DFT results

Task: estimate the r²SCAN+rVV10 result for La4RhIrSe2 [P2/m].
Answer: reflectivity (450 nm) 42 %, reflectivity (550 nm) 37 %, reflectivity (633 nm) 34 % and reflectivity (650 nm) 33 %

Task: estimate the r2SCAN result for NbCuGe [#62].
Answer: reflectivity (450 nm) 49 %, reflectivity (550 nm) 51 %, reflectivity (633 nm) 51 % and reflectivity (650 nm) 51 %

Q: What does r2SCAN give for Ca3Pd4Ge4 [#71]?
A: The reflectivity (450 nm) is 50 %, the reflectivity (550 nm) is 55 %, the reflectivity (633 nm) is 55 % and the reflectivity (650 nm) is 55 %.

Q: What does r2SCAN give for La2YAu3 [Cmmm]?
A: The reflectivity (450 nm) is 48 %, the reflectivity (550 nm) is 57 %, the reflectivity (633 nm) is 57 % and the reflectivity (650 nm) is 57 %.